Simulation summary

An O atom (bonded to 2 In and 1 Zn; 1.68 Å from the defect) at interstitial H (charge +1; as a hydroxyl; nearest metals Ga at 2.5 Å, Zn at 2.5 Å, Zn at 2.9 Å, In at 3.1 Å and In at 3.4 Å) in amorphous InGaZnO4 of low density (5.24 g/cm³) was studied in LAK on r²SCAN geometries (remark: such values missed their lab check; a learned potential made the glass), where its ¹⁷O quadrupolar coupling constant C_Q equals 1.47 MHz.